Calculated properties

Calculations on cubic Ti$_2$MnRh (No. 225) with DFT-r2SCAN yield an atomic volume of 14 Å³/atom.
With DFT-r2SCAN, we obtain for tetragonal LaCuP$_2$ (No. 139) an atomic volume of 19 Å³/atom.
Calculations on trigonal Cs$_3$YFe$_2$O$_6$ (No. 164) with r2SCAN+U yield a maximum atomic magnetic moment μ$_{max}$ of 3.56 Bohr magnetons, a magnetisation μ$_{0M}$ of 0.00 T and an energy of the lowest non-ferromagnetic order relative to the ferromagnetic state of -7 meV per magnetic atom.
With DFT-r2SCAN, we obtain for hexagonal Ti$_3$B$_4$C (No. 194) an atomic volume of 9 Å³/atom.
With DFT-HSE06, we obtain for cubic NaLi$_2$Sb (No. 225) a calculated smallest valence-to-conduction band separation at the same k-point of 2.47 eV.
Calculations on tetragonal EuRu$_2$Si$_2$ (No. 139) with DFT-PBE yield an elastic shear modulus of 69.9 GPa and a Young's modulus of 174 GPa.
Calculations on tetragonal GdTa$_4$C$_5$ (No. 87) with DFT-r2SCAN yield a maximum atomic magnetic moment μ$_{max}$ of 6.77 Bohr magnetons, a magnetisation μ$_{0M}$ of 0.00 T, an absolute value of the spin polarization at E$_F$ of 0.0 % and an energy of the lowest non-ferromagnetic order relative to the ferromagnetic state of -5 meV per magnetic atom.
With r2SCAN+rVV10, we obtain for rhombohedral LaMg$_2$RuO$_6$ (No. 148) a formation energy per atom of -2.5 eV atom⁻¹.